Simulation summary

InGaZnO4 (amorphous, quench rate = 270 K/ps), O atom (bonded to 2 In, 1 Ga and 1 Zn; 2.85 Å from the defect) at an O vacancy (charge +2; the missing O was bonded to 2 In and 1 Ga; nearest metals Ga at 1.9 Å, In at 2.4 Å, In at 2.6 Å, Ga at 3.5 Å and Ga at 3.5 Å)
functional: r2SCAN
remark: not checked against measurements; a learned potential made the glass; without the cell's charged background, about 0.2 eV higher per unit of positive charge; with the core hole its sign may differ
O 1s binding energy shift in the initial-state approximation, relative to the O mean in the pristine film: 0.64 eV
change in the atom's initial-state O 1s binding energy on introducing the defect: 0.21 eV